{"formula": "monoclinic YInHf2O7", "sg": "C2, no. 5", "xc": "SevenNet-0 (machine-learned potential)", "remark": "doubtful: the cell and its end members may not have kept one structure", "energy of mixing from In2Hf2O7 and Y2Hf2O7 in the C2/m structure [meV/atom]": 0.710}